Simulation summary

a-InGaZnO (In:Ga:Zn = 4:1:1), In atom (bonded to 6 O; 2.91 Å from the defect) at interstitial H (charge -1; as a hydroxyl; nearest metals In at 2.4 Å, Zn at 2.5 Å, In at 2.5 Å, In at 2.8 Å and In at 2.9 Å)
functional: HSE06 on r2SCAN geometries
remark: such values missed their lab check, which had only other elements; a learned potential made the glass; metals trap two of the electrons, and in HSE06 such forms are almost never as stable as charge +1; includes a lasting rearrangement of the glass
¹¹⁵In NQCC (C_Q): 162 MHz

non-crystalline In-Ga oxide of metal composition In:Ga = 1:1, In atom (bonded to 6 O; 2.57 Å from the defect) at interstitial H (charge +1; as a hydroxyl; nearest metals In at 2.6 Å, Ga at 2.8 Å, In at 2.8 Å, Ga at 3.0 Å and Ga at 3.0 Å)
functional: HSE06 on r2SCAN geometries
remark: such values missed their lab check, which had only other elements; a learned potential made the glass
¹¹⁵In NQCC (C_Q): -358 MHz

a-InGaZnO4 at a low density of 5.53 g/cm³, In atom (bonded to 5 O at 2.09 to 2.24 Å), no defects, quench #2
functional: LAK on r2SCAN geometries
remark: such values missed their lab check, which had only other elements; a learned potential made the glass
¹¹⁵In NQCC (C_Q): -207 MHz

a-InGaZnO (In:Ga:Zn = 5:1:6), In atom (bonded to 6 O at 2.12 to 2.29 Å), no defects, quench #4
functional: HSE06 on r2SCAN geometries
remark: such values missed their lab check, which had only other elements; a learned potential made the glass; the sign means little, as η is near 1
¹¹⁵In NQCC (C_Q): 108 MHz

a-InGaZnO (In:Ga:Zn = 2:1:1), In atom (bonded to 6 O; 3.76 Å from the defect) at interstitial H (charge +1; as a hydroxyl; nearest metals Zn at 2.5 Å, Ga at 2.5 Å, In at 2.6 Å, Ga at 2.7 Å and In at 2.8 Å)
functional: LAK on r2SCAN geometries
remark: such values missed their lab check, which had only other elements; a learned potential made the glass
¹¹⁵In NQCC (C_Q): -107 MHz

a-InGaZnO (In:Ga:Zn = 10:1:1), In atom (bonded to 5 O; 2.63 Å from the defect) at interstitial H (charge -1; as a hydroxyl; nearest metals In at 2.6 Å, In at 2.6 Å, In at 2.6 Å, In at 2.7 Å and In at 3.4 Å)
functional: LAK on r2SCAN geometries
remark: such values missed their lab check, which had only other elements; a learned potential made the glass; it may ionize in a larger cell; metals trap two of the electrons, and in HSE06 such forms are almost never as stable as charge +1
¹¹⁵In NQCC (C_Q): 148 MHz

non-crystalline In-Zn oxide of metal composition In:Zn = 1:3, In atom (bonded to 5 O; 2.79 Å from the defect) at interstitial H (charge -1; as a hydroxyl; nearest metals Zn at 2.2 Å, Zn at 2.3 Å, Zn at 2.4 Å, Zn at 2.6 Å and In at 2.8 Å)
functional: HSE06 on r2SCAN geometries
remark: such values missed their lab check, which had only other elements; a learned potential made the glass; it may ionize in a larger cell; metals trap two of the electrons, and in HSE06 such forms are almost never as stable as charge +1
¹¹⁵In NQCC (C_Q): -291 MHz

amorphous In-Ga-Zn oxide (In:Ga:Zn = 3:1:1), In atom (bonded to 5 O; 3.07 Å from the defect) at interstitial H (charge +1; as a hydroxyl; nearest metals In at 2.4 Å, In at 2.5 Å, In at 2.6 Å, Ga at 3.1 Å and In at 3.1 Å)
functional: HSE06 on r2SCAN geometries
remark: such values missed their lab check, which had only other elements; a learned potential made the glass
¹¹⁵In NQCC (C_Q): -224 MHz

non-crystalline In2O3, In atom (bonded to 6 O; to 5 O without the defect; 2.90 Å from the defect) at interstitial H (charge -1; as a hydroxyl; nearest metals In at 2.7 Å, In at 2.9 Å, In at 2.9 Å, In at 3.0 Å and In at 3.2 Å)
functional: HSE06 on r2SCAN geometries
remark: such values missed their lab check, which had only other elements; a learned potential made the glass; the structure isn't a minimum in HSE06; it may ionize in a larger cell; metals trap two of the electrons, and in HSE06 such forms are almost never as stable as charge +1; includes a lasting rearrangement of the glass
¹¹⁵In NQCC (C_Q): -176 MHz

non-crystalline In-Ga oxide of metal composition In:Ga = 3:1, In atom (bonded to 6 O; 3.57 Å from the defect) at interstitial H (charge -1; as a hydroxyl; nearest metals In at 2.6 Å, Ga at 2.6 Å, In at 2.8 Å, In at 2.8 Å and In at 3.1 Å)
functional: r2SCAN meta-GGA
remark: such values missed their lab check, which had only other elements; a learned potential made the glass; it may ionize in a larger cell; metals trap two of the electrons, and in HSE06 such forms are almost never as stable as charge +1; includes a lasting rearrangement of the glass
¹¹⁵In NQCC (C_Q): -110 MHz
asymmetry parameter of the nuclear quadrupole interaction: 0.77